{"formula": "tetragonal SrHg₂Si₂", "sg": "I4/mmm", "xc": "HSE", "remark": "without LO-TO splitting", "top zone-centre optical mode [cm^-1]": 222}
{"formula": "tetragonal RbLiZnSe₂", "sg": "I4̄m2", "xc": "GGA-PBEsol", "remark": "without LO-TO splitting", "top zone-centre optical mode [cm^-1]": 376}
{"formula": "trigonal Mg₂SrS₃", "sg": "P3̄m1", "xc": "PET-OMAD-S (machine-learned potential)", "remark": "without LO-TO splitting", "top zone-centre optical mode [cm^-1]": 350}
{"formula": "trigonal AsSeCl", "sg": "P3m1", "case": "(0001)-plane biaxial strain: +3%, cell clamped out of plane", "xc": "PET-MAD-S 1.6+D3(BJ) (machine-learned potential)", "remark": "without LO-TO splitting", "top zone-centre optical mode [cm^-1]": 262}
{"formula": "Rb4AuBr3", "sg": "Cmmm", "case": "on the lattice of Cs4AuBr3", "xc": "GGA-PBEsol", "remark": "without LO-TO splitting", "top zone-centre optical mode [cm^-1]": 76}
{"formula": "tetragonal Mn₂AlGe", "sg": "I4mm", "xc": "GGA-PBEsol", "remark": "without LO-TO splitting", "top zone-centre optical mode [cm^-1]": 433}
{"formula": "tetragonal ordered Ta₀.₅Nb₀.₅Pd", "sg": "P4/mmm", "xc": "HSE", "remark": "without LO-TO splitting", "top zone-centre optical mode [cm^-1]": 225}
{"formula": "Al7P2As3Sb2", "sg": "R3m", "xc": "SevenNet-l3i5 (machine-learned potential)", "remark": "without LO-TO splitting", "top zone-centre optical mode [cm^-1]": 409}